formula	space group	method	volume [Å³/atom]
BiSbS3	R3m	DFT (LDA)	23.8